{"formula": "2H-MoTe₂ (space group P63/mmc) with Os replacing 4.17% of the Mo atoms (5.4×10²⁰ cm⁻³)", "case": "bulk layered crystal, periodic array of neutral dopants, at the undoped r2SCAN+rVV10 lattice, site symmetry mm2, no spin-orbit coupling", "xc": "r²SCAN on r²SCAN+rVV10 geometries", "remark": "not checked against measurements", "theoretical center of gravity of the in-gap impurity band relative to the valence-band maximum [eV]": 0.37, "theoretical lower edge of the in-gap impurity band relative to the VBM [eV]": 0.26, "theoretical maximum energy of the in-gap impurity band (IB), referenced to Ev [eV]": 0.44, "electron filling of the in-gap dopant band [%]": 100, "percentage osmium character of the dopant-induced band in the gap [%]": 16, "combined contribution of the sites adjacent to the Os dopant to the in-gap defect band [%]": 8}
{"formula": "heavily oxygen-doped silicon (Fd-3m, 3.12% of sites substituted, 1.5×10²¹ cm⁻³)", "case": "periodic array of neutral dopants, at the undoped r2SCAN lattice, site symmetry mm2, no spin-orbit coupling", "xc": "TASK on r²SCAN geometries", "remark": "not checked against measurements; the host is distorted throughout the cell", "theoretical center of gravity of the in-gap impurity band relative to the valence-band maximum [eV]": 0.93, "theoretical lower edge of the in-gap impurity band relative to the VBM [eV]": 0.70, "theoretical maximum energy of the in-gap impurity band (IB), referenced to Ev [eV]": 1.32, "electron filling of the in-gap dopant band [%]": 0.0, "percentage oxygen character of the dopant-induced band in the gap [%]": 2, "combined contribution of the sites adjacent to the O dopant to the in-gap defect band [%]": 49}
{"formula": "InN (space group P6_3mc) doped with 8.9×10²⁰ cm⁻³ of C replacing 2.78% of the In atoms", "case": "periodic array of neutral dopants, at the undoped r2SCAN lattice, site symmetry m, no spin-orbit coupling", "xc": "HSE06 on r²SCAN geometries", "remark": "not checked against measurements", "theoretical center of gravity of the in-gap impurity band relative to the valence-band maximum [eV]": 0.27, "theoretical lower edge of the in-gap impurity band relative to the VBM [eV]": 0.21, "theoretical maximum energy of the in-gap impurity band (IB), referenced to Ev [eV]": 0.29, "electron filling of the in-gap dopant band [%]": 100, "percentage carbon character of the dopant-induced band in the gap [%]": 0.0, "combined contribution of the sites adjacent to the C dopant to the in-gap defect band [%]": 56}
{"formula": "rhombohedral (R3m) InGaZnO₄ in which 6.25% of the Ga is replaced by B ([B] = 7.7×10²⁰ cm⁻³)", "case": "crystal with Ga and Zn in separate layers, periodic array of neutral dopants, at the undoped r2SCAN lattice, site symmetry m, no spin-orbit coupling", "xc": "TASK on r²SCAN geometries", "remark": "not checked against measurements; the valence band edge is ill-defined", "theoretical center of gravity of the in-gap impurity band relative to the valence-band maximum [eV]": 0.28, "theoretical lower edge of the in-gap impurity band relative to the VBM [eV]": 0.26, "theoretical maximum energy of the in-gap impurity band (IB), referenced to Ev [eV]": 0.31, "electron filling of the in-gap dopant band [%]": 100, "percentage boron character of the dopant-induced band in the gap [%]": 0.0, "combined contribution of the sites adjacent to the B dopant to the in-gap defect band [%]": 28}
{"formula": "cubic SrTiO₃ (Pm-3m) doped with Ce on 12.5% of the Ti sites (2.1×10²¹ cm⁻³)", "case": "periodic array of neutral dopants, at the undoped r2SCAN lattice, no spin-orbit coupling", "xc": "TASK on r²SCAN geometries", "remark": "not checked against measurements; forms that distort the whole host were lower", "theoretical center of gravity of the in-gap impurity band relative to the valence-band maximum [eV]": 0.06, "theoretical lower edge of the in-gap impurity band relative to the VBM [eV]": -0.40, "theoretical maximum energy of the in-gap impurity band (IB), referenced to Ev [eV]": 0.19, "electron filling of the in-gap dopant band [%]": 100, "percentage cerium character of the dopant-induced band in the gap [%]": 12, "combined contribution of the sites adjacent to the Ce dopant to the in-gap defect band [%]": 46}
{"formula": "O-substituted SiGe (F-43m, 3.12% O occupancy on the Ge site, 7.3×10²⁰ cm⁻³)", "case": "ordered alloy, periodic array of neutral dopants, at the undoped r2SCAN lattice, site symmetry mm2, no spin-orbit coupling", "xc": "TASK on r²SCAN geometries", "remark": "not checked against measurements", "theoretical center of gravity of the in-gap impurity band relative to the valence-band maximum [eV]": 0.62, "theoretical lower edge of the in-gap impurity band relative to the VBM [eV]": 0.40, "theoretical maximum energy of the in-gap impurity band (IB), referenced to Ev [eV]": 0.91, "electron filling of the in-gap dopant band [%]": 0.0, "percentage oxygen character of the dopant-induced band in the gap [%]": 2, "combined contribution of the sites adjacent to the O dopant to the in-gap defect band [%]": 43}
{"formula": "2H-MoS₂ (space group P63/mmc) with Os replacing 4.17% of the Mo atoms (7.7×10²⁰ cm⁻³)", "case": "bulk layered crystal, periodic array of neutral dopants, at the undoped r2SCAN+rVV10 lattice, site symmetry mm2, no spin-orbit coupling", "xc": "r²SCAN on r²SCAN+rVV10 geometries", "remark": "not checked against measurements", "theoretical center of gravity of the in-gap impurity band relative to the valence-band maximum [eV]": 0.41, "theoretical lower edge of the in-gap impurity band relative to the VBM [eV]": 0.27, "theoretical maximum energy of the in-gap impurity band (IB), referenced to Ev [eV]": 0.48, "electron filling of the in-gap dopant band [%]": 100, "percentage osmium character of the dopant-induced band in the gap [%]": 25, "combined contribution of the sites adjacent to the Os dopant to the in-gap defect band [%]": 12}